{"formula": "NO(ads) on Mo(110)", "case": "supercell area of 1.12 nm²", "xc": "rev-vdW-DF2", "remark": "at best metastable in rev-vdW-DF2; lies above a mixture of thinner and denser layers in rev-vdW-DF2", "work function at an adsorbate density of 15.2 nm⁻² [eV]": 6.79, "mean net charge per adsorbate from Bader analysis, coverage 15.2 per nm² [e]": -0.53}